Calculations on NiFeTeO$_6$ [P4$_2$nm, No. 102] with r²SCAN+U yield a Te 5p orbital occupancy per atom of 1.2, a Te 5p-band center vs. VBM (occupied states) of -5.97 eV, an O 2p orbital occupancy per atom of 5.0 and an O 2p-band center vs. VBM (occupied states) of -3.18 eV.
Calculations on Ba$_2$Pt$_4$Zn$_3$Sn [P$\bar{4}$m2, No. 115] with r²SCAN yield a Ba 5p orbital occupancy per atom of 6.0, a normalized first moment of the occupied Ba 5p projected density of states about E$_F$ of -13.29 eV, a Pt 5d orbital occupancy per atom of 9.3, a normalized first moment of the occupied Pt 5d projected density of states about E$_F$ of -3.05 eV, a Zn 3d orbital occupancy per atom of 10 and a normalized first moment of the occupied Zn 3d projected density of states about E$_F$ of -7.21 eV.
Calculations on Rb$_2$PtNpO$_6$ [I4/mmm, No. 139] with r²SCAN yield a Np 5f orbital occupancy per atom of 3.6, a normalized first moment of the occupied Np 5f projected density of states about E$_F$ of -2.95 eV, an O 2p orbital occupancy per atom of 4.6 and a normalized first moment of the occupied O 2p projected density of states about E$_F$ of -3.59 eV.
Calculations on LaAu [Pnma, No. 62] with r²SCAN yield a La 5d orbital occupancy per atom of 2.2, a normalized first moment of the occupied La 5d projected density of states about E$_F$ of -2.18 eV, a La 4f orbital occupancy per atom of 0.2, a normalized first moment of the occupied La 4f projected density of states about E$_F$ of -2.26 eV, an Au 5d orbital occupancy per atom of 9.5 and a normalized first moment of the occupied Au 5d projected density of states about E$_F$ of -5.02 eV.
Calculations on Zr$_5$Sn [Cmmm, No. 65] with r²SCAN yield a Zr 4d orbital occupancy per atom of 3.1, a normalized first moment of the occupied Zr 4d projected density of states about E$_F$ of -1.42 eV, a Sn 5s orbital occupancy per atom of 1.3, a normalized first moment of the occupied Sn 5s projected density of states about E$_F$ of -8.08 eV, a Sn 5p orbital occupancy per atom of 3.1 and a normalized first moment of the occupied Sn 5p projected density of states about E$_F$ of -2.87 eV.
With r²SCAN, we obtain for potassium germanyl phosphate [Pna2$_1$, No. 33] a K 3p orbital occupancy per atom of 6.0, a K 3p-band center vs. VBM (occupied states) of -11.06 eV, a Ge 4s orbital occupancy per atom of 0.6, a Ge 4s-band center vs. VBM (occupied states) of -8.40 eV, a Ge 4p orbital occupancy per atom of 1.0 and a Ge 4p-band center vs. VBM (occupied states) of -5.54 eV.
Calculations on Tl$_2$BiSbSe$_4$ [Imma, No. 74] with r²SCAN+rVV10 yield a Tl 6s orbital occupancy per atom of 1.9, a normalized first moment of the occupied Tl 6s projected density of states about E$_F$ of -5.03 eV, a Tl 6p orbital occupancy per atom of 1.1, a Bi 6s orbital occupancy per atom of 2.0, a normalized first moment of the occupied Bi 6s projected density of states about E$_F$ of -10.85 eV and a Bi 6p orbital occupancy per atom of 2.3.
With r²SCAN+rVV10, we obtain for wurtzite mercury sulfide a Hg 5d orbital occupancy per atom of 10, a normalized first moment of the occupied Hg 5d projected density of states about E$_F$ of -6.52 eV, a S 3p orbital occupancy per atom of 5.0 and a normalized first moment of the occupied S 3p projected density of states about E$_F$ of -2.80 eV.
Calculations on Cs$_3$PdF$_6$ [P4/mnc, No. 128] with r²SCAN yield a Cs 5p orbital occupancy per atom of 5.9, a Cs 5p-band center vs. VBM (occupied states) of -7.17 eV, a Pd 4d orbital occupancy per atom of 7.9, a Pd 4d-band center vs. VBM (occupied states) of -2.99 eV, a F 2p orbital occupancy per atom of 5.7 and a F 2p-band center vs. VBM (occupied states) of -3.50 eV.
Calculations on La$_2$AgZn$_5$ [Cmcm, No. 63] with r²SCAN yield a La 5d orbital occupancy per atom of 2.7, a normalized first moment of the occupied La 5d projected density of states about E$_F$ of -1.95 eV, a La 4f orbital occupancy per atom of 0.2, a normalized first moment of the occupied La 4f projected density of states about E$_F$ of -1.37 eV, an Ag 4d orbital occupancy per atom of 9.7 and a normalized first moment of the occupied Ag 4d projected density of states about E$_F$ of -5.19 eV.
Calculations on Na$_3$Ga(SO$_4$)$_3$ [R$\bar{3}$, No. 148] with r²SCAN yield an O 2p orbital occupancy per atom of 4.9 and an O 2p-band center vs. VBM (occupied states) of -2.68 eV.
Calculations on CaNiCuGa [R3m, No. 160] with r²SCAN yield a Ga 4p orbital occupancy per atom of 3.0 and a normalized first moment of the occupied Ga 4p projected density of states about E$_F$ of -2.80 eV.
Calculations on NiCoGeO$_4$ [P4$_1$22, No. 91] with r²SCAN+U yield a Ni 3d orbital occupancy per atom of 8.2, a Ni 3d-band center vs. VBM (occupied states) of -2.72 eV, a Co 3d orbital occupancy per atom of 7.2, a Co 3d-band center vs. VBM (occupied states) of -2.81 eV, a Ge 4s orbital occupancy per atom of 0.6 and a Ge 4s-band center vs. VBM (occupied states) of -8.48 eV.
Calculations on Ta$_2$VW$_5$ [I4/mmm, No. 139] with r²SCAN yield a Ta 5d orbital occupancy per atom of 4.1, a normalized first moment of the occupied Ta 5d projected density of states about E$_F$ of -2.34 eV, a V 3d orbital occupancy per atom of 3.8, a normalized first moment of the occupied V 3d projected density of states about E$_F$ of -1.47 eV, a W 5d orbital occupancy per atom of 5.0 and a normalized first moment of the occupied W 5d projected density of states about E$_F$ of -2.32 eV.
Calculations on KOsBr6 [R-3m] with r²SCAN+rVV10 yield a K 3p orbital occupancy per atom of 6.0, a K 3p-band center vs. VBM (occupied states) of -12.93 eV, an Os 5d orbital occupancy per atom of 6.0, an Os 5d-band center vs. VBM (occupied states) of -3.74 eV, a Br 4p orbital occupancy per atom of 5.3 and a Br 4p-band center vs. VBM (occupied states) of -2.09 eV.
With r²SCAN+rVV10, we obtain for C$_{24}$H$_{28}$I$_2$N$_4$Pd [P$\bar{1}$, No. 2] a N 2p orbital occupancy per atom of 3.0, a N 2p-band center vs. VBM (occupied states) of -6.24 eV, a H 1s orbital occupancy per atom of 0.7, a H 1s-band center vs. VBM (occupied states) of -5.83 eV, a Pd 4d orbital occupancy per atom of 9.0 and a Pd 4d-band center vs. VBM (occupied states) of -1.88 eV.
With r²SCAN, we obtain for Sc$_3$MgAl$_{12}$ [P4/mmm, No. 123] a Sc 3d orbital occupancy per atom of 2.2, a normalized first moment of the occupied Sc 3d projected density of states about E$_F$ of -2.16 eV, an Al 3p orbital occupancy per atom of 2.2 and a normalized first moment of the occupied Al 3p projected density of states about E$_F$ of -3.74 eV.
With r²SCAN, we obtain for TiRhIrZn [F$\bar{4}$3m, No. 216] a Zn 3d orbital occupancy per atom of 10 and a normalized first moment of the occupied Zn 3d projected density of states about E$_F$ of -7.46 eV.
With r²SCAN, we obtain for Sr$_2$YSbO$_6$ [R$\bar{3}$, No. 148] an Y 4d orbital occupancy per atom of 1.3, an Y 4d-band center vs. VBM (occupied states) of -2.23 eV, a Sb 5s orbital occupancy per atom of 0.7, a Sb 5s-band center vs. VBM (occupied states) of -7.06 eV, a Sb 5p orbital occupancy per atom of 1.1 and a Sb 5p-band center vs. VBM (occupied states) of -3.90 eV.
With r²SCAN+rVV10, we obtain for Fr$_2$LiYBr$_6$ [Fm$\bar{3}$m, No. 225] an Y 4d orbital occupancy per atom of 1.7, a Br 4p orbital occupancy per atom of 5.6 and a Br 4p-band center vs. VBM (occupied states) of -1.17 eV.
Calculations on ErTl [Pm$\bar{3}$m, No. 221] with r²SCAN yield an Er 5d orbital occupancy per atom of 2.0, a normalized first moment of the occupied Er 5d projected density of states about E$_F$ of -2.29 eV, a Tl 6s orbital occupancy per atom of 1.3, a normalized first moment of the occupied Tl 6s projected density of states about E$_F$ of -7.15 eV, a Tl 6p orbital occupancy per atom of 2.2 and a normalized first moment of the occupied Tl 6p projected density of states about E$_F$ of -2.31 eV.
With r²SCAN, we obtain for Ti$_2$NbIn$_2$ [C2/m, No. 12] a Ti 3d orbital occupancy per atom of 2.8, a normalized first moment of the occupied Ti 3d projected density of states about E$_F$ of -1.16 eV, a Nb 4d orbital occupancy per atom of 4.5, a normalized first moment of the occupied Nb 4d projected density of states about E$_F$ of -1.47 eV, an In 5s orbital occupancy per atom of 1.1 and a normalized first moment of the occupied In 5s projected density of states about E$_F$ of -5.92 eV.
With r²SCAN, we obtain for Zr$_4$Co$_7$Ga$_6$ [Im$\bar{3}$m, No. 229] a Zr 4d orbital occupancy per atom of 3.2, a normalized first moment of the occupied Zr 4d projected density of states about E$_F$ of -2.24 eV, a Co 3d orbital occupancy per atom of 7.8, a normalized first moment of the occupied Co 3d projected density of states about E$_F$ of -2.05 eV, a Ga 4s orbital occupancy per atom of 1.2 and a normalized first moment of the occupied Ga 4s projected density of states about E$_F$ of -6.75 eV.
Calculations on Mg$_5$Au$_2$Ga [Pbam, No. 55] with r²SCAN yield an Au 5d orbital occupancy per atom of 9.8, a normalized first moment of the occupied Au 5d projected density of states about E$_F$ of -5.09 eV, a Ga 4s orbital occupancy per atom of 1.7, a normalized first moment of the occupied Ga 4s projected density of states about E$_F$ of -6.41 eV, a Ga 4p orbital occupancy per atom of 3.7 and a normalized first moment of the occupied Ga 4p projected density of states about E$_F$ of -2.63 eV.
Calculations on HfSnMoO6 [P42nm] with r²SCAN yield a Hf 5d orbital occupancy per atom of 1.6, a Hf 5d-band center vs. VBM (occupied states) of -5.62 eV, a Sn 5s orbital occupancy per atom of 0.6, a Sn 5s-band center vs. VBM (occupied states) of -8.54 eV, a Sn 5p orbital occupancy per atom of 0.9 and a Sn 5p-band center vs. VBM (occupied states) of -6.40 eV.
Calculations on SrFeP [P4/nmm, No. 129] with r²SCAN+rVV10 yield a Fe 3d orbital occupancy per atom of 6.9, a normalized first moment of the occupied Fe 3d projected density of states about E$_F$ of -2.79 eV, a P 3p orbital occupancy per atom of 4.3 and a normalized first moment of the occupied P 3p projected density of states about E$_F$ of -4.11 eV.
Calculations on K3Tl2US6 [P-1] with r²SCAN+rVV10 yield a K 3p orbital occupancy per atom of 6.0, a K 3p-band center vs. VBM (occupied states) of -13.53 eV, a Tl 6s orbital occupancy per atom of 1.6, a Tl 6s-band center vs. VBM (occupied states) of -4.35 eV, a Tl 6p orbital occupancy per atom of 1.1 and a U 6d orbital occupancy per atom of 2.8.
Calculations on Cu2BeSiTe4 [I-42m] with r²SCAN+rVV10 yield a Cu 3d orbital occupancy per atom of 9.8, a Cu 3d-band center vs. VBM (occupied states) of -2.65 eV, a Si 3p orbital occupancy per atom of 2.5, a Te 5s orbital occupancy per atom of 1.7, a Te 5s-band center vs. VBM (occupied states) of -12.16 eV and a Te 5p orbital occupancy per atom of 4.4.
With r²SCAN+rVV10, we obtain for Ba2PdSi [R3m] a Ba 5p orbital occupancy per atom of 6.0, a normalized first moment of the occupied Ba 5p projected density of states about E$_F$ of -14.00 eV, a Pd 4d orbital occupancy per atom of 9.4, a normalized first moment of the occupied Pd 4d projected density of states about E$_F$ of -3.21 eV, a Si 3p orbital occupancy per atom of 3.7 and a normalized first moment of the occupied Si 3p projected density of states about E$_F$ of -1.91 eV.
Calculations on Y$_2$HfPt$_4$Ga$_3$ [P$\bar{4}$m2, No. 115] with r²SCAN yield a Ga 4s orbital occupancy per atom of 1.2, a normalized first moment of the occupied Ga 4s projected density of states about E$_F$ of -7.29 eV, a Ga 4p orbital occupancy per atom of 2.4 and a normalized first moment of the occupied Ga 4p projected density of states about E$_F$ of -3.47 eV.
Calculations on ZnC$_2$O$_4$·4H$_2$O [P3$_1$21, No. 152] with r²SCAN+rVV10 yield a Zn 3d orbital occupancy per atom of 10, a Zn 3d-band center vs. VBM (occupied states) of -3.58 eV, a H 1s orbital occupancy per atom of 0.4, a H 1s-band center vs. VBM (occupied states) of -7.08 eV, a C 2p orbital occupancy per atom of 1.9 and a C 2p-band center vs. VBM (occupied states) of -6.50 eV.
With r²SCAN, we obtain for Rb$_5$PaO$_5$ [C2/c, No. 15] an O 2p orbital occupancy per atom of 5.0 and an O 2p-band center vs. VBM (occupied states) of -1.35 eV.